Computed values

When GaS (P63/mmc) is measured, the electronic permittivity is 5.3 (hexagonal, along c). r²SCAN predicts that β-GaS (P6_3/mmc, hexagonal) has an electronic contribution to the dielectric constant of 5.55, a lowest zone-centre optical mode frequency of 16 1/cm, a maximum zone-center phonon frequency with LO-TO splitting of 362 1/cm and a mean infrared-active phonon frequency of 294 1/cm.

r²SCAN gives the cadmium beryllium bromide CdBe2Br6 (Pmm2, orthorhombic) an electronic contribution to the dielectric constant of 3.41.